1. amorphous 59.9HfO₂·27.1SiO₂·13Nb₂O₅: r2SCAN (remark: a learned potential made the glass) ε(0) 13.6